GFN1-xTB (tight binding) run on rock salt GeC finished: density of states within about 0.4 eV of the Fermi level = 0.405 states/eV per atom
GGA-PBE run on B20 PtAl in P213, Ga substituting for Al, 1 in 16 (remark: doubtful) finished: density of states within about 0.4 eV of the Fermi level = 0.181 states/eV per atom
r²SCAN run on HfTaC2 in P4/mmm, tetragonal finished: density of states within about 0.4 eV of the Fermi level = 0.226 states/eV per atom
GGA-PBE run on IrPd2NiGe2 in P-4m2, tetragonal finished: density of states within about 0.4 eV of the Fermi level = 0.398 states/eV per atom
GGA-PBEsol run on AgCuSn in I4/mmm, tetragonal finished: density of states within about 0.4 eV of the Fermi level = 0.333 states/eV per atom
r²SCAN run on TiPt2PdSi4 in Pm finished: density of states within about 0.4 eV of the Fermi level = 0.444 states/eV per atom
r²SCAN run on Ti8Si7Ge in C2/m, monoclinic finished: density of states within about 0.4 eV of the Fermi level = 0.536 states/eV per atom
GGA-PBEsol run on Sr2Y2CP2 in P-6m2, hexagonal, neutral V(Y) (3-fold site), 28 atoms/cell finished: density of states within about 0.4 eV of the Fermi level = 0.375 states/eV per atom
GGA-PBEsol run on Si4GeC3 in P-43m, N substituting for C, 1 in 12 finished: density of states within about 0.4 eV of the Fermi level = 0.070 states/eV per atom
optB88-vdW run on Si2CGe in Pmm2, orthorhombic finished: density of states within about 0.4 eV of the Fermi level = 0.118 states/eV per atom
r²SCAN run on WGeSi in I4mm, tetragonal, Al(Ge), 11.1% Al doping (remark: doubtful: the average over energy may be far from the value at the Fermi level itself, and can even change the other way) finished: density of states within about 0.4 eV of the Fermi level = 0.175 states/eV per atom
r2SCAN+D3(BJ)-ATM run on HfZrTiN3 in P3m1, trigonal, Sc(Zr), 11.1% Sc doping finished: density of states within about 0.4 eV of the Fermi level = 0.325 states/eV per atom
r2SCAN+SOC run on ZrMo3Te8 in Pm finished: density of states within about 0.4 eV of the Fermi level = 0.477 states/eV per atom
optB88-vdW run on AcN in P63mc, hexagonal finished: density of states within about 0.4 eV of the Fermi level = 0.104 states/eV per atom
GGA-PBE run on C54 TiSi2 in Fddd, Sn substituting for Si, under +2.4% of biaxial strain in the (001) plane, 1 in 24 finished: density of states within about 0.4 eV of the Fermi level = 0.375 states/eV per atom
r²SCAN run on Hf6ZrC4N3 in R3m, rhombohedral, B(C) (site 1 of 4), 25% B doping finished: density of states within about 0.4 eV of the Fermi level = 0.236 states/eV per atom